The ligand transfer O* + Hacac → O-H* + acac*, which hands acac to a top Cu atom (originally bonded to 3 O) on bare CuO(111) (1.39 nm² cell) was studied in r2SCAN+rVV10 (remark: r2SCAN+rVV10 distorts this crystal's cell), where its bond length of the newly formed O–Cu bond in the product state equals 1.96 angstrom and its bond length of the newly formed H–O bond in the product state equals 1.00 angstrom.